{"compound": "SmOCl", "space_group": "P4/nmm, #129", "system": "valence-band holes", "method": "hybrid DFT (HSE06)", "S at carrier concentration 1e+18 cm⁻³ and T = 300 K [μV K⁻¹]": 702, "S at carrier concentration 1e+19 cm⁻³ and T = 300 K [μV K⁻¹]": 504, "S at carrier concentration 1e+20 cm⁻³ and T = 300 K [μV K⁻¹]": 311, "S at carrier concentration 1e+21 cm⁻³ and T = 300 K [μV K⁻¹]": 146}
{"compound": "Cu2ZnSiTe2S2", "space_group": "C2, #5", "system": "valence-band holes", "method": "r²SCAN+SOC", "remark": "The undoped crystal's own electrons and holes change the coefficient by 10 μV/K or more up to 10¹⁸ per cm³ at 900 K, and the second set's often at heavier doping and lower temperature too. Those values hang on the gap, and on giving electrons and holes the same relaxation time. r2SCAN usually makes a gap too narrow. HSE06 gives these bands a gap of 1.66 eV", "S at carrier concentration 1e+18 cm⁻³ and T = 300 K [μV K⁻¹]": 490, "S at carrier concentration 1e+19 cm⁻³ and T = 300 K [μV K⁻¹]": 303, "S at carrier concentration 1e+20 cm⁻³ and T = 300 K [μV K⁻¹]": 167, "S at carrier concentration 1e+21 cm⁻³ and T = 300 K [μV K⁻¹]": 86}
{"compound": "AcBr3", "space_group": "P63/m, #176", "system": "electrons as charge carriers", "method": "HSE06+SOC", "S at carrier concentration 1e+18 cm⁻³ and T = 300 K [μV K⁻¹]": -451, "S at carrier concentration 1e+19 cm⁻³ and T = 300 K [μV K⁻¹]": -257, "S at carrier concentration 1e+20 cm⁻³ and T = 300 K [μV K⁻¹]": -96, "S at carrier concentration 1e+21 cm⁻³ and T = 300 K [μV K⁻¹]": -17}
{"compound": "ordered BeSe0.5S0.5", "space_group": "P-4m2, #115", "system": "electrons as charge carriers", "method": "r²SCAN+SOC", "S at carrier concentration 1e+18 cm⁻³ and T = 300 K [μV K⁻¹]": -359, "S at carrier concentration 1e+19 cm⁻³ and T = 300 K [μV K⁻¹]": -174, "S at carrier concentration 1e+20 cm⁻³ and T = 300 K [μV K⁻¹]": -57}